formula & symmetry & system & method & result \\
\hline
HfFe6Ga6 & Immm, orthorhombic & - & r²SCAN & E_f -0.25 eV/atom \\
(1 0 -2)-oriented α-LiAlH4 surface & - & - & r²SCAN & surface energy γ 0.22 J/m² \\
Ir3Si2 & P-3m1, trigonal & - & r²SCAN+DMFT at 600 K with a fixed double counting, paramagnetic & DMFT gap in the paramagnetic phase 0.0 eV; correlation-induced mass enhancement calculated with DMFT 1.05; Sommerfeld coefficient γ per formula unit from DMFT 2.2 mJ/(mol K²); DMFT instantaneous local magnetic moment 1.224 Bohr magnetons; long-time local moment from DMFT 0.02 Bohr magnetons \\
Ba3V4O13 & C2/c, monoclinic & - & r²SCAN+U & E_f -2.85 eV/atom \\
Ti3Mo3B4 & Amm2 & - & r²SCAN & mass per unit volume 6.98 g/cc; decomposition energy ΔE_d (compound minus competing phases) 17 meV per atom; cohesion energy 6.28 eV/atom; density of states at the Fermi level 0.35 per eV per atom \\
LaHg3 & P63/mmc, hexagonal & - & r²SCAN & E_f -0.51 eV/atom \\
FeSb2 & Pnnm & (010) surface & r²SCAN & surface energy γ 0.80 J/m² \\
MnFeCo2 & P4/mmm, tetragonal & - & r²SCAN & atomic volume 11.5 A^3/atom \\